Simulation summary

tetragonal BaSr₂AlO₄F in I4/mcm, holes in the valence band by r²SCAN + SOC -> Seebeck coefficient at 600 K (doping 1e+18 per cm³) 755 μV/K, Seebeck coefficient at 600 K (doping 1e+19 per cm³) 556 μV/K, Seebeck coefficient at 600 K (doping 1e+20 per cm³) 359 μV/K, Seebeck coefficient at 600 K (doping 1e+21 per cm³) 168 μV/K
ZnSe, electron transport by HSE06 + SOC -> Seebeck coefficient at 600 K (doping 1e+18 per cm³) -329 μV/K, Seebeck coefficient at 600 K (doping 1e+19 per cm³) -150 μV/K, Seebeck coefficient at 600 K (doping 1e+20 per cm³) -44 μV/K